First-principles data

wurtzite ZnO (P63mc), Pd on Zn's site, charge -1, spin 1/2, about Cs symmetry, nucleus: O with 3 Zn at 1.90 to 1.91 Å, 2.61 Å from the atom with the most spin / DD-PBE0 on HSE06 geometries / isotropic ¹⁷O hyperfine coupling a -2.56 MHz / axial ¹⁷O hyperfine coupling b (A∥ = a + 2b) -1.50 MHz / quadrupole coupling eQVzz/h of ¹⁷O 3.07 MHz / net spin on the atom (in its Voronoi cell) 0.005 electrons
monoclinic ZrO$_2$, Nb on the Zr site adjacent to Mg on the Zr site (Nb$_\text{Zr}$–Mg$_\text{Zr}$), charge -2, spin 1/2, about C1 symmetry, nucleus: O with 3 Zr at 2.15 to 2.26 Å and 1 Nb at 2.21 Å, 2.21 Å from the atom with the most spin / DD-PBE0 on HSE06 geometries / isotropic ¹⁷O hyperfine coupling a 1.20 MHz / axial ¹⁷O hyperfine coupling b (A∥ = a + 2b) -2.84 MHz / quadrupole coupling eQVzz/h of ¹⁷O -0.89 MHz / net spin on the atom (in its Voronoi cell) 0.027 electrons
HfZrO$_4$ (hafnium zirconium oxide) (No. 7), N on the O site adjacent to C on the O site (N$_\text{O}$–C$_\text{O}$), polar orthorhombic phase, Hf and Zr in alternate (001) planes, charge 0, spin 1/2, on the O site with 2 Hf and 2 Zr at a mean 2.19 Å and the O site with 2 Hf and 2 Zr at a mean 2.19 Å, about C1 symmetry, nucleus: O with 2 Zr at 2.03 to 2.18 Å and 1 Hf at 2.10 Å, 2.73 Å from the atom with the most spin / HSE06 / isotropic ¹⁷O hyperfine coupling a -8.76 MHz / axial ¹⁷O hyperfine coupling b (A∥ = a + 2b) -4.06 MHz / quadrupole coupling eQVzz/h of ¹⁷O 1.53 MHz / field-gradient asymmetry η 0.36 / net spin on the atom (in its Voronoi cell) 0.030 electrons / net s spin on the atom (in its PAW sphere) 0.001 electrons
hafnon (HfSiO$_4$), interstitial H atom adjacent to Y on the Hf site (H$_\text{i}$–Y$_\text{Hf}$), charge -1, spin 1/2, about C1 symmetry, nucleus: O with 1 Si at 1.64 Å and 2 Hf at 2.12 to 2.28 Å, 2.02 Å from the atom with the most spin / r2SCAN on HSE06 geometries (remark: this charge is never the stable one; in a test radical the isotropic part was over 25% off the all-electron value) / isotropic ¹⁷O hyperfine coupling a -40.8 MHz / axial ¹⁷O hyperfine coupling b (A∥ = a + 2b) -13.9 MHz
bixbyite In$_2$O$_3$, Ir on the In site (Ir$_\text{In}$), charge +3, spin 3/2, on the In site with 6 O at a mean 2.18 Å, about S6 symmetry, nucleus: O with 1 Ir at 1.93 Å and 3 In at 2.27 to 2.38 Å, 1.93 Å from the atom with the most spin, mean of 6 alike / r2SCAN on HSE06 geometries (remark: in a test radical the isotropic part was over 25% off the all-electron value) / isotropic ¹⁷O hyperfine coupling a -7.13 MHz / axial ¹⁷O hyperfine coupling b (A∥ = a + 2b) 4.49 MHz
cubic Y2O3 (Ia-3), Ge on Y's site next to N on O's site, charge -1, spin 1/2, on the Y site with 6 O at a mean 2.28 Å, about C1 symmetry, nucleus: O with 1 Ge at 1.95 Å and 3 Y at 2.31 to 2.48 Å, 1.95 Å from the atom with the most spin / PBEsol on HSE06 geometries (remark: this charge is never the stable one) / isotropic ¹⁷O hyperfine coupling a -76.7 MHz / axial ¹⁷O hyperfine coupling b (A∥ = a + 2b) -14.1 MHz / quadrupole coupling eQVzz/h of ¹⁷O -4.70 MHz / net spin on the atom (in its Voronoi cell) 0.103 electrons
beta-Ga$_2$O$_3$, Ca on the Ga site (Ca$_\text{Ga}$), charge +1, spin 1, on the Ga site with 6 O at a mean 2.00 Å, about C1 symmetry, nucleus: O with 2 Ga at 1.88 Å and 1 Ca at 2.24 Å, 3.45 Å from the atom with the most spin / DD-PBE0 on HSE06 geometries / isotropic ¹⁷O hyperfine coupling a -40.9 MHz / axial ¹⁷O hyperfine coupling b (A∥ = a + 2b) -45.9 MHz / quadrupole coupling eQVzz/h of ¹⁷O -7.86 MHz / net spin on the atom (in its Voronoi cell) 0.577 electrons
HfO$_2$ (hafnium oxide) (No. 29), Sc on the Hf site (Sc$_\text{Hf}$), charge +1, spin 1, about C1 symmetry, nucleus: O with 3 Hf at 2.06 to 2.16 Å, 2.67 Å from the atom with the most spin / HSE06 (remark: a lower, rearranged state exists; the electron may be partly the host's own) / isotropic ¹⁷O hyperfine coupling a -2.57 MHz / axial ¹⁷O hyperfine coupling b (A∥ = a + 2b) -3.65 MHz / quadrupole coupling eQVzz/h of ¹⁷O 1.08 MHz / field-gradient asymmetry η 0.74 / net spin on the atom (in its Voronoi cell) 0.040 electrons / net s spin on the atom (in its PAW sphere) 0.001 electrons